First-principles data

Task: estimate the GGA-PBEsol result for the (010) surface of Mg2PdAu6 (C2/m) (5.9 Å film).
Answer: average DOS within approximately ±0.2 eV of the Fermi level 0.406 states/eV per atom

Q: What does HSE give for the (100) facet of ZrS (No. 129) (slab thickness = 8.9 Å)?
A: The average DOS within approximately ±0.2 eV of the Fermi level is 0.486 states/eV per atom.

Q: What does HSEsol give for the (001) facet of Cu3Ti-type SnCu3 (slab thickness = 4.8 Å) (remark: doubtful)?
A: The average DOS within approximately ±0.2 eV of the Fermi level is 0.239 states/eV per atom.

Q: What does r²SCAN give for RuIr4Co3 (P4/mmm)?
A: The average DOS within approximately ±0.2 eV of the Fermi level is 1.063 states/eV per atom, the spin polarization near the Fermi level is -19.30 % and the largest local magnetic moment (spin contribution) is 2.061 Bohr magnetons.

Task: estimate the GGA-PBEsol result for the (010) facet of Al2Zn4Sc3 (No. 12) (slab thickness = 6.5 Å).
Answer: average DOS within approximately ±0.2 eV of the Fermi level 0.886 states/eV per atom

Q: What does BEEF-vdW give for the (10-10) facet of Sn3Pd2IrLa3 (No. 189) (slab thickness = 19.6 Å)?
A: The average DOS within approximately ±0.2 eV of the Fermi level is 0.490 states/eV per atom.

Q: What does GGA-PBEsol give for the (11-20) facet of BiCo2O6 (No. 162) (slab thickness = 7.3 Å)?
A: The average DOS within approximately ±0.2 eV of the Fermi level is 0.695 states/eV per atom, the spin polarization near the Fermi level is -31.63 % and the largest local magnetic moment (spin contribution) is 1.248 Bohr magnetons.

Task: estimate the GGA-PBEsol result for the (11-20) facet of Co2RhLa6 (No. 162) (slab thickness = 13.9 Å).
Answer: average DOS within approximately ±0.2 eV of the Fermi level 1.104 states/eV per atom

Q: What does r²SCAN give for AlGa2CuSr (No. 119)?
A: The average DOS within approximately ±0.2 eV of the Fermi level is 0.330 states/eV per atom.

Task: estimate the HSE result for a (10-10) film of La3Pd6Zn2Al (about 10 Å thick (on the ordered crystal's own axes), with Y for the outermost La) (remark: doubtful: the cells may differ in a second way, such as a distortion that only some of them made, so their differences needn't come from the stated change).
Answer: average DOS within approximately ±0.2 eV of the Fermi level 0.352 states/eV per atom

Q: What does GGA-PBEsol give for the (100) facet of GaZnTiZr (No. 119) (slab thickness = 4.1 Å)?
A: The average DOS within approximately ±0.2 eV of the Fermi level is 1.929 states/eV per atom.

Q: What does rMS-RPBEl give for the (11-20) surface of BaPtAl2 (R3m) (10.9 Å film) (remark: doubtful)?
A: The average DOS within approximately ±0.2 eV of the Fermi level is 0.527 states/eV per atom.

Q: What does SCAN+rVV10 give for the (101) surface of RhPtCu4 (P4/mmm) (10.5 Å film)?
A: The average DOS within approximately ±0.2 eV of the Fermi level is 0.737 states/eV per atom.

Q: What does HISS give for the (101) facet of NiCr4V5 (No. 123) (slab thickness = 11.3 Å)?
A: The average DOS within approximately ±0.2 eV of the Fermi level is 0.531 states/eV per atom.

Q: What does GGA-PBEsol give for the (0001) facet of Ni9PtMn2 (No. 164) (slab thickness = 12.3 Å)?
A: The average DOS within approximately ±0.2 eV of the Fermi level is 1.225 states/eV per atom, the spin polarization near the Fermi level is -41.80 % and the largest local magnetic moment (spin contribution) is 3.689 Bohr magnetons.

Task: estimate the optPBE-vdW result for a (100) film of ZrMo4 (about 7 Å thick ({210} on the underlying cubic axes), with Cr for the outermost Mo) (remark: doubtful).
Answer: average DOS within approximately ±0.2 eV of the Fermi level 1.120 states/eV per atom

Q: What does r2SCAN+D3(BJ) give for the (110) facet of RhIr2La4 (No. 12) (slab thickness = 12.2 Å)?
A: The average DOS within approximately ±0.2 eV of the Fermi level is 0.667 states/eV per atom.

Q: What does HSE give for the (100) surface of TaV4Ga3 (Immm) (8.5 Å film)?
A: The average DOS within approximately ±0.2 eV of the Fermi level is 0.415 states/eV per atom.

Task: estimate the HSE result for the (10-10) facet of Al2MoTi3 (No. 164) (slab thickness = 11.6 Å).
Answer: average DOS within approximately ±0.2 eV of the Fermi level 0.421 states/eV per atom

Task: estimate the GGA-PBEsol result for PtLa2As (No. 63).
Answer: average DOS within approximately ±0.2 eV of the Fermi level 0.709 states/eV per atom

Q: What does HSE give for the (101) facet of YB2C2 (No. 140) (slab thickness = 10.6 Å)?
A: The average DOS within approximately ±0.2 eV of the Fermi level is 0.152 states/eV per atom.

Q: What does r²SCAN give for the (11-20) surface of Hf4BiAsP2 (P-6m2) (7.5 Å film)?
A: The average DOS within approximately ±0.2 eV of the Fermi level is 0.544 states/eV per atom.

Task: estimate the HSE result for a slab cut parallel to the (010) plane of V2Ti3C5 (approximately 8 Å thick).
Answer: average DOS within approximately ±0.2 eV of the Fermi level 0.183 states/eV per atom

Q: What does DFT-LDA give for Sn2TaS6 (No. 12)?
A: The average DOS within approximately ±0.2 eV of the Fermi level is 0.191 states/eV per atom.

Task: estimate the GGA-PBEsol result for the (10-10) surface of Sc4RhInGa2 (R-3m) (5.5 Å film) (remark: doubtful: this method may have relaxed the cell to another structure than the given one).
Answer: average DOS within approximately ±0.2 eV of the Fermi level 0.904 states/eV per atom

Q: What does DFT-LDA give for Rh3Cu (R-3m)?
A: The average DOS within approximately ±0.2 eV of the Fermi level is 1.155 states/eV per atom and the average band velocity magnitude at EF is 4.280 10⁵ m/s.

Q: What does DFT-LDA give for BiTi (No. 129)?
A: The average DOS within approximately ±0.2 eV of the Fermi level is 0.828 states/eV per atom and the average band velocity magnitude at EF is 3.910 10⁵ m/s.

Q: What does GGA-PBEsol give for Hf2MgC (No. 160)?
A: The average DOS within approximately ±0.2 eV of the Fermi level is 0.632 states/eV per atom and the average band velocity magnitude at EF is 3.321 10⁵ m/s.

Task: estimate the HSE result for the (010) surface of Sc6NiGa5 (Cmmm) (20.8 Å film).
Answer: average DOS within approximately ±0.2 eV of the Fermi level 0.435 states/eV per atom

Q: What does HSE12s+SOC give for InPd2Sr (No. 166)?
A: The average DOS within approximately ±0.2 eV of the Fermi level is 0.418 states/eV per atom.

Q: What does HISS give for a slab cut parallel to the (100) plane of Al4CuRu (approximately 12 Å thick) (remark: doubtful)?
A: The average DOS within approximately ±0.2 eV of the Fermi level is 0.296 states/eV per atom.

Task: estimate the HSEsol result for the (0001) facet of Cu3Si (No. 194) (slab thickness = 10.2 Å).
Answer: average DOS within approximately ±0.2 eV of the Fermi level 0.302 states/eV per atom